First-principles data

| Crystal | System | Functional | Remark | Core-level Ir 4f7/2 binding energy (from the Fermi level, calibrated to one measured line) [eV] | Core-level Ir 4f7/2 binding-energy shift (relative to the substrate's own line) [eV] |
|---|---|---|---|---|---|
| bare Ir(111) | surface Ir atom (bonded to 9 Ir, and to C of the adsorbate; level with the adsorbate-free surface's top heavy atom; one of 4 alike) beside the adsorbed product of the step CCTBA → CO* + C11H10Co2O5* (CCTBA dissociates at its Co-C bond), coverage 0.98 per nm² | RPBE ΔSCF on r2SCAN+rVV10 geometries | its lab check passed, but had no case like this; the product may have lower forms | 60.44 | -0.37 |